Simulation summary

Crystal; Symmetry; Case; Theory; Remark; Result
macedonite (lead titanate); -; Rh_{Ti} defect, using elemental reference phases for the atomic chemical potentials; r²SCAN with HSE06 band edges; not checked against measurements; "ΔHf (EF = E_VBM + Eg/2) 7.91 eV; defect charge state q (EF at midgap) -1 e"
missing Ge atom close to the Al2O3/Ge(001) heterointerface; -; Ge side of interface 1 (upper Ge(001) face adjoining Al2O3), depth 4.7 Å, site with 4 Ge neighbors; HSE06; "one site in one model; not converged with the cell's size; this method missed its lab check"; "spacing of the (q/q−1) and (q+1/q) charge transition levels, U_eff = ε(q/q−1) − ε(q+1/q), at q = 0 0.41 eV; spacing of the (q/q−1) and (q+1/q) charge transition levels, U_eff = ε(q/q−1) − ε(q+1/q), at q = -1 -0.17 eV; spacing of the (q/q−1) and (q+1/q) charge transition levels, U_eff = ε(q/q−1) − ε(q+1/q), at q = -2 0.67 eV"
ZrSi2; Cmcm; Fe on Si's site, the lowest of the inequivalent sites, rich limits set by the pure elements or spontaneous vacancies, ignoring other compounds; PBEsol on r²SCAN geometries; not checked against measurements; "Fe impurity formation energy in the Zr-rich limit, referenced to bulk Fe 0.10 eV; Fe impurity formation energy in the Si-rich limit, referenced to bulk Fe 1.24 eV"
amorphous In-Ga oxide (In:Ga = 1:2); -; O atom (bonded to 1 In and 3 Ga at 1.86 to 2.27 Å), defect-free, quenched sample 4; r²SCAN; "such values missed their lab check; a learned potential made the glass"; "NQCC C_Q for ¹⁷O 3.14 MHz; electric field gradient asymmetry parameter 0.85"
monoclinic hafnium oxide; P21/c, monoclinic; Se_{O} defect, charge -1, spin 1/2, on the O site with 3 Hf at a mean 2.08 Å, about C1 symmetry, nucleus: Hf with 6 O at 2.13 to 2.25 Å and 1 Se at 2.47 Å, with the most spin; HSE06; -; "Voronoi spin population of the atom 0.342 electrons; atomic s spin population ρs (PAW sphere) 0.002 electrons; PAW-sphere p spin population of the atom 0.003 electrons; atomic d spin population ρd (PAW sphere) 0.308 electrons"
Si44O66 model of amorphous SiOₓ with x = 1.5; -; one He atom, most stable site in a single supercell, center 3.04 Å from the nearest unperturbed host atom, shortest guest–host distance d(He–O) = 3.04 Å, static; r²SCAN+rVV10; the glass is a bond-switching model; "highest harmonic vibrational wavenumber of the guest in the rigid glass 110 cm⁻¹; harmonic vibrational frequency of the guest's 2nd highest mode with the glass atoms frozen 80 cm⁻¹"
MgF2; P42/mnm; rutile-type structure, in shear on (001) along [010], other stresses relaxed; r²SCAN; -; "strain energy at 21% shear strain 86.1 meV per atom; strain energy at 24.5% shear strain 116.6 meV per atom; strain energy at 28% shear strain 151.7 meV per atom; strain energy at 31.5% shear strain 192.4 meV per atom; strain energy at 33.2% shear strain 217.4 meV per atom; strain energy at 35% shear strain 247.6 meV per atom"
Si-site vacancy close to the interface of a HfO2/SiO2 bilayer on Si(001); -; Si side of interface 1 (upper Si(001) face adjoining SiO2), depth 3.0 Å, site with 4 Si neighbors; HSE06; "one site in one model; this method missed its lab check"; A_iso(29Si) of the atom with the highest spin population, q = -1 -318.3 MHz
Mo2C; Pbcn; S migration by the interstitial mechanism, at rest S takes a site of C and pushes that atom out, at the highest saddle for diffusion along [001], S next to 5 Mo and 2 C, host Mo displaced off the lattice sites; r²SCAN; -; "d_min(S-Mo) 2.17 Å; d_min(S-C) 2.61 Å; distance from S to the nearest ideal Mo lattice site (vacant) 1.43 Å; S jump distance 1.70 Å"
A-type lanthanum oxide; -; F_{O}-Hf_{La} associate, charge -1, spin 1/2, on the O site with 6 La at a mean 2.73 Å, about C1 symmetry, nucleus: La with 7 O at 2.32 to 2.79 Å, 6.68 Å from the atom with the most spin; DD-PBE0 on HSE06 geometries; the cell is far too small for this state; Voronoi spin population of the atom 0.004 electrons
the reaction Si3H8* → SiH3SiH2SiH2* + H* on Co/Si-terminated CoSi(100) precovered with 13.7 Si per nm²; -; 1.17 nm² cell; rev-vdW-DF2; "this method missed its lab check on clean surfaces' barriers; it binds differently on the clean surface; the clean surface's value is doubtful"; change in transition-state energy from the clean surface, with both energies relative to the gas 3.32 eV
zinc-blende gallium arsenide; F-43m, cubic; O_{As}-Te_{As} associate, charge +1, spin 1/2, about C1 symmetry, nucleus: As with 4 Ga at 2.44 to 2.46 Å, 2.46 Å from the atom with the most spin; r²SCAN on HSE06 geometries; "this charge is never the stable one; the isotropic part lacks core polarization; in a test radical the isotropic part was over 25% off the all-electron value"; "⁷⁵As isotropic hyperfine coupling constant a_iso 87.4 MHz; ⁷⁵As anisotropic hyperfine constant b (A∥ = a + 2b) 14.9 MHz"
a-InGaZnO4 (low density, 4.75 g/cc); -; "O atom (bonded to 2 Ga and 1 Zn; to 1 Ga and 2 Zn without the defect; 2.49 Å from the defect) at an O vacancy (charge 0; the missing O was bonded to 2 In and 1 Ga; nearest metals Ga at 1.4 Å, In at 2.0 Å, In at 2.0 Å, Ga at 3.1 Å and Zn at 3.1 Å)"; LAK on r²SCAN geometries; "such values missed their lab check; a learned potential made the glass; the sign means little, as η is near 1"; NQCC C_Q for ¹⁷O -4.49 MHz
pristine AlN (10-10) facet; -; N atom (bonded to 2 C and Si, and to Al of the surface) of intact adsorbed SiH3(NiPr2), coverage 1.08 × 10¹⁴ cm⁻²; r²SCAN ΔSCF on r²SCAN+rVV10 geometries; "not checked against measurements; at best metastable, as a reacted form is lower"; "N 1s core-level shift (CLS) referenced to N coordinated by 2 C and Si in gas-phase SiH3(NiPr2) 1.19 eV; N 1s initial-state shift with respect to N bound to 2 C and Si in the gas-phase SiH3(NiPr2) molecule 2.69 eV; final-state part of the N 1s binding-energy shift vs. N bonded to 2 C and Si in gas-phase SiH3(NiPr2) -1.50 eV"
amorphous In-Zn-O with In:Zn = 1:5; -; "Zn atom (neighbours O at 1.96, 2.00 and 2.04 Å; H at 1.59 Å; nearest metal Zn at 2.72 Å; 1.59 Å from the defect) at an O vacancy with one H 3.5 Å away (charge -1; as H on metal; the missing O was bonded to 1 In and 3 Zn; the metals nearest to the vacant site are In at 1.6 Å, Zn at 1.9 Å, Zn at 2.6 Å, Zn at 2.6 Å and Zn at 3.0 Å)"; HSE06 ΔSCF on r²SCAN geometries; "not checked against measurements; a learned potential made the glass; metals trap two of the electrons, and in HSE06 such forms are almost never as stable as charge +1; includes a lasting rearrangement of the glass; without the cell's charged background, about 0.2 eV higher per unit of positive charge"; XPS chemical shift ΔEb of the Zn 2p level relative to its mean in the defect-free film 0.07 eV
a regular Ga-O bond near the interface of SiO2 on the polar faces of GaN; -; 0.0 Å into the GaN from interface 1, the Ga face, (0001), of GaN against SiO2, total charge 0, reaction: Ga-O + H2O → Ga-OH + H-O; r²SCAN; "one path at one site in one model; the end is hardly a minimum; not checked against measurements"; "reverse barrier 0.00 eV; reaction energy (negative = exothermic) 0.13 eV"